Simulation summary

When the reaction HCOOH* → HCO* + OH* on Ir(111) precovered with 1.9 hfac per nm² (1.61 nm² cell, hfac: hexafluoroacetylacetonate) is calculated with optB88-vdW//rev-vdW-DF2 (remark: the same calculation in rev-vdW-DF2 missed its lab check on clean surfaces' barriers; any barrier to entering the layer is left out), the energy of the transition state relative to the gas-phase reactant is -0.31 eV.

When the gas-phase protolysis MoCp2Cl2 + CH3OH → Mo(CH3O)Cp2Cl + HCl is calculated with transition-state theory with Eckart tunneling on ωB97M-V//ωB97X-D3(BJ) (remark: this method missed its lab check on rates), the log10 of the reaction probability per collision (100 °C, high-pressure limit) is -18.9, the log10 of the reaction probability per collision (200 °C, high-pressure limit) is -16.2, the log10 of the reaction probability per collision (300 °C, high-pressure limit) is -14.3 and the log10 of the reaction probability per collision (400 °C, high-pressure limit) is -13.1.

We ran r2SCAN + Landauer transport on Mo at the Σ11 (113)[1-10] symmetric tilt grain boundary in fcc Rh (substituting for Rh, 1.19 solute atoms per nm²) (remark: this method missed its lab check on pure metals' clean boundaries; the solute hardly binds there; the solute's site lies off the boundary plane; may not be converged) and found that its specific resistance added to the clean boundary's is 0.040 fΩ m², its specific resistance is 0.234 fΩ m², its mean electron reflection probability is 35.6 % and its Landauer conductance per area is 1.521 ×10¹⁵ S/m².

We ran DFT-HSE06 on near-interfacial O_i defect in an a-HfO2/a-SiO2 stack (3.4 Å into the amorphous HfO2 from interface 2, bonded to 2 O at charge +2, bonded to 4 Hf at charge -2) (remark: one site in one model; a metastable level; this method missed its lab check; includes rebonding) and found that its vertical level above valence band of amorphous HfO2 (charge -1 to 0) is -0.02 eV, its relaxation energy after the vertical transition (charge -1 to 0) is 2.70 eV and its mass-weighted displacement ΔQ between the charge states (0/-1) is 5.1 amu^½ Å.

When a pair made of a substitutional S dopant and a substitutional Te dopant (S_Si–Te_Si) in diamond cubic Si [No. 227] (charge +1, spin 1/2, about Cs symmetry, nucleus: Si with 1 S at 2.29 Å and 3 Si at 2.33 to 2.36 Å, 3.97 Å from the atom with the most spin) is calculated with PBEsol on HSE06 geometries (remark: probably depends on the cell's size; sensitive to the k-mesh), the net spin on the atom (in its Voronoi cell) is 0.058 electrons.

When the reaction Si-O + HBr → Si-Br + H-O of one molecule with one Si-O bond in Hf2Si2O5N2 in non-crystalline form (at one 1.64 Å bond picked for a low transition state, with the attacked Si bonded to 4 O, and the leaving O to 2 Si at an angle of 135° to the bond) is calculated with r2SCAN+rVV10 (remark: a learned potential made the glass; other bonds change too; the molecule splits at another bond first), the zero-point correction to the reaction energy (from the free gas and the empty glass) is 0.14 eV.

When Sb diffusion via vacancies in W [No. 229] (on W's site, paired with a vacancy of W) is calculated with PBEsol on r2SCAN geometries (remark: not checked against measurements), the migration barrier (in all three dimensions) is 2.36 eV, the top of the highest hop in which the guest moves (above the lowest guest-vacancy pair) is 0.42 eV and the solute-vacancy binding energy (positive if they attract) is 0.93 eV.

We ran DFT-r2SCAN on Li diffusion via vacancies in Rh1 Si1 [No. 62] (on Si's site, paired with a vacancy of Si, axes b < a < c, rich limits set by the pure elements or spontaneous vacancies, ignoring other compounds) (remark: this method missed its lab check; diffusion in real samples may be far faster) and found that its activation energy of diffusion with equilibrium vacancies (Rh-rich) is 1.92 eV and its activation energy of diffusion with equilibrium vacancies (Si-rich) is 3.61 eV.

We ran PBE0-D3(BJ) on r2SCAN+rVV10 geometries on the reaction Nb-O + NH3 → Nb-NH2 + H-O of one molecule with one Nb-O bond in Nb2O5 in non-crystalline form (at one 2.01 Å bond picked as typical, with the attacked Nb bonded to 5 O, and the leaving O to 3 Nb at angles of 105° and 124° to the bond) (remark: barely checked against measurements; a learned potential made the glass; other bonds change too; probably about 0.2 eV too low, to judge by coupled cluster on molecules; the search is unsure in glasses with a metal) and found that its transition-state energy (relative to the free gas and the empty glass) is 1.65 eV.

We ran DD-PBE0 on HSE06 geometries on a pair made of Ca at the Zr position and Ta at the Zr position (Ca_Zr–Ta_Zr) in monoclinic ZrO2 [No. 14] (charge 0, spin 1/2, about C1 symmetry, nucleus: Zr with 7 O at 2.07 to 2.22 Å, 2.22 Å from the atom with the most spin) (remark: this charge is never the stable one; the isotropic part is numerically unsure by about 3 MHz; the isotropic part lacks core polarization) and found that its isotropic ⁹¹Zr hyperfine coupling a is 9.52 MHz.

We ran B3LYP-D4/C-PCM on the intermediate in the aqueous cleavage of the Si-O bond of Si(OSiH3)(OH)2-OSiH3 (a cluster model of SiO2) by H3PO4 (no further explicit waters, etchant at 1 mol/L, associative path; at this point: adduct) and found that its Si-O distance (bond to the leaving group) is 2.018 Å.

We ran DFT-r2SCAN on a Zn atom (bonded to 4 O; 3.71 Å from the defect) at an O vacancy holding two H (charge 0; as two H on metals; the missing O was bonded to 4 Zn; nearest metals Zn at 1.6 Å, Zn at 1.8 Å, Zn at 2.3 Å, Zn at 2.6 Å and Zn at 3.4 Å) in a-GaZnO (Ga:Zn = 1:2) (remark: such values missed their lab check; a learned potential made the glass) and found that its quadrupole coupling C_Q of ⁶⁷Zn is 15.7 MHz and its field-gradient asymmetry η is 0.86.

We ran r2SCAN ΔSCF on r2SCAN+rVV10 geometries on an F atom (bonded to Ga of the surface) of the adsorbed product of the step WF6 → WF5* + F* on bare GaAs(110) (coverage 0.74 per nm²) (remark: not checked against measurements; the product may have lower forms) and found that its initial-state part of the F 1s shift (relative to F bonded to W in gaseous WF6) is -3.39 eV.

When Cu on Al's site in PtAl2 [Fm-3m] is calculated with RPBE on r2SCAN geometries (remark: not checked against measurements), the solution energy (against bulk Cu and bulk Al) is 1.25 eV.

We ran DFT-r2SCAN on an interstitial La atom in amorphous hydrogenated silicon carbonitride, a-SiCN:H, containing 21 at.% H (charge +2, mean over cells' lowest sites) (remark: this method missed its lab check; the glass is a bond-switching model; the guest binds to a flaw of the glass in some cells; charge or spin leaves the guest in some cells) and found that its distance from La to its nearest atom is 2.29 Å.

When a surface Al atom (bonded to 7 Al, and to C of the adsorbate; 0.2 Å above the adsorbate-free surface's top heavy atom) beside intact adsorbed CO2 on clean Al(111) (coverage 0.91 per nm²) is calculated with r2SCAN on r2SCAN+rVV10 geometries (remark: at best metastable, as a reacted form is lower), the Bader charge of Al (ground state) is 0.69 e and the Bader charge of Al (with the core hole, counting its charge) is -0.62 e.